DFT results

At the rev-vdW-DF2 level, O-precovered Ru(10$\bar{1}$5) (8.9 O per nm²) with adsorbed O$_{3}$ (1.35 nm² cell) (remark: an adsorbed state may be short-lived; it may split as it lands; the search may have missed a lower arrangement of the layer) shows a d(O_ads–Ru_surf), shortest of 1.97 angstrom and an O-O bond length of the adsorbed species of 1.40 angstrom.